Compound, Symmetry, System, Theory, Mean size of an atom's magnetic moment [μB], Largest size of an atom's magnetic moment [μB]
cubic aluminum (Al), Fm-3m, "Co randomly substituted for Al, 2.9 per 100 host sites, ferromagnetic initial configuration", LDA on PBEsol geometries, 0.00, 0.00